Calculations on Tl4PbI6 [Pbam, No. 55] with r2SCAN+rVV10 yield an electrons per atom (filled shells, I 5p) of 5.2 and a band centre from the valence band top (filled shells, I 5p) of -1.50 eV.

Calculations on CsRbCl2F8 [I-4, No. 82] with DFT-r2SCAN yield an electrons per atom (filled shells, Cs 5p) of 6.0, a band centre from the valence band top (filled shells, Cs 5p) of -5.77 eV, an electrons per atom (filled shells, Rb 4p) of 6.0, a band centre from the valence band top (filled shells, Rb 4p) of -8.33 eV, an electrons per atom (filled shells, Cl 3p) of 3.5 and a band centre from the valence band top (filled shells, Cl 3p) of -4.67 eV.